{"formula": "O vacancy with added 2 F near the interface of amorphous Al2O3 on SnO(001)", "case": "1.1 Å into the amorphous Al2O3 from interface 1", "xc": "HSE06+D3(BJ)", "remark": "one site in one model; not checked against measurements", "binding energy (positive if bound) relative to 2 separate atoms of interstitial F 5.2 Å into the amorphous Al2O3 (Fermi level at the VBM of SnO) [eV]": 5.49, "binding energy (positive if bound) relative to 2 separate atoms of interstitial F 5.2 Å into the amorphous Al2O3 (Fermi level at mid-gap of SnO) [eV]": 5.25, "binding energy (positive if bound) relative to 2 separate atoms of interstitial F 5.2 Å into the amorphous Al2O3 (Fermi level at the CBM of SnO) [eV]": 5.00}